With DFT-PBEsol, we obtain for MgZnO2 (space group Pmmn) a computed electronic band gap of 2.32 eV. Measurements on Mg0.5Zn0.5O (alloy) find a band gap of 4.5 eV (film, metastable solid solution).
Calculations on the (100) surface plane of FeCoPt₂ (space group I4/mmm) (9.4 Å thin film) with DFT-HSE06 yield a computed electronic band gap of 0.00 eV.
Calculations on the (010) surface plane of MgCd₂STe₂ (space group Cm) (8.8 Å thin film) with PBEsol+D3(BJ) yield a computed electronic band gap of 2.03 eV.
Calculations on Co₅Rh₂Ni (space group Cm) with DFT-r2SCAN yield a computed electronic band gap of 0.00 eV.
With DFT-HSE06, we obtain for the (110) surface plane of BaAu₂ (space group I4₁/amd) (4.7 Å thin film) a computed electronic band gap of 0.00 eV.
With DFT-HSE06, we obtain for the (110) surface plane of Co₅Pt₄ (space group I4/mmm) (11.1 Å thin film) a computed electronic band gap of 0.00 eV.
Calculations on the (110) surface plane of Pd₃Te (space group I4̄) (14.4 Å thin film) with WC yield a computed electronic band gap of 0.00 eV. Measurements on bulk Pd3Te (phase not stated) find a band gap of 0 eV (a metal, no gap).
With HISS, we obtain for the (11-20) surface of Ba2BiI (space group R-3m) (12.6 Å film) a computed electronic band gap of 1.22 eV.
With SG4, we obtain for Ca5MgTe4S2 (space group C2/m) a computed electronic band gap of 1.59 eV.
With DFT-r2SCAN, we obtain for the (001) surface of ScNiAl2 (space group Cmcm) (10.0 Å film) a computed electronic band gap of 0.00 eV.
With LDA+U+SOC, we obtain for Gd₂Pd₆In (space group P3̄m1) a computed electronic band gap of 0.00 eV.
Calculations on SrIr (space group Pnma) with DFT-r2SCAN yield a computed electronic band gap of 0.00 eV.
Calculations on the (010) surface plane of Zr₃CoBi (space group P2₁/m) (7.9 Å thin film) with DFT-PBEsol yield a computed electronic band gap of 0.00 eV.
Calculations on Ti₃Ru (space group Immm) with HSEsol yield a computed electronic band gap of 0.00 eV.
With r2SCAN+rVV10, we obtain for In4Al4Se7S (space group Pm) a computed electronic band gap of 1.12 eV.
Calculations on Nowotny–Juza LiMgAs with DD-r2SCANH yield a computed electronic band gap of 2.27 eV.
Calculations on Hf₂Te (space group C2/m) with DFT-HSE06 yield a computed electronic band gap of 0.00 eV.
Calculations on the (001) surface plane of K₂Na₂ThO₄ (space group C2/m) (14.2 Å thin film) with DFT-HSE06 yield a computed electronic band gap of 2.63 eV.
Calculations on the (101) surface plane of PdNi₂Al₃ (space group P4/mmm) (8.3 Å thin film) with HISS yield a computed electronic band gap of 0.00 eV.
With DFT-r2SCAN, we obtain for a (010) film of Au4AgSn (about 13 Å thick (on the ordered crystal's own axes)) a computed electronic band gap of 0.00 eV.
Calculations on LaFeF₆ (space group Fm3̄m) with HSE12 yield a computed electronic band gap of 6.04 eV.
With DFT-HSE06, we obtain for the (110) surface plane of Rb₃RhH₆ (space group Fm3̄m) (12.2 Å thin film) a computed electronic band gap of 3.23 eV.
With HISS, we obtain for the (110) surface plane of HfTi₃C₂N₂ (space group P4mm) (6.5 Å thin film) a computed electronic band gap of 0.00 eV.
Calculations on the (100) surface plane of CsBr₂ (space group I4/mmm) (12.2 Å thin film) with sX-LDA yield a computed electronic band gap of 2.22 eV.
With SG4, we obtain for a (010) slab of Y₇Pd₂S₂ (about 15 Å thick, orientation given in the ordered crystal's axes, with bismuth in place of the outermost yttrium) a computed electronic band gap of 0.00 eV.
Calculations on the (110) surface of NiCuAl2 (space group Fm-3m) (4.1 Å film) with DFT-HSE06 yield a computed electronic band gap of 0.00 eV.
With DFT (LDA), we obtain for In₃BiTe₄ (space group I4/mmm) a computed electronic band gap of 0.00 eV.
With rVV10, we obtain for Nb₁₀SeO₃ (space group Amm2) a computed electronic band gap of 0.00 eV.
Calculations on the (11-20) surface of PtCoGe (space group P3m1) (4.0 Å film) with DFT-HSE06 yield a computed electronic band gap of 0.00 eV.
Calculations on the (110) surface of Sn4BiTe5 (space group I4/m) (14.1 Å film) with DFT-HSE06 yield a computed electronic band gap of 0.00 eV.
With DFT-PBEsol, we obtain for the (010) surface plane of NiCu₂Sn₄ (space group C2/m) (8.2 Å thin film) a computed electronic band gap of 0.00 eV.
Calculations on Li₃AlGa₂S₆ (space group Cm) with DFT (LDA) yield a computed electronic band gap of 1.32 eV.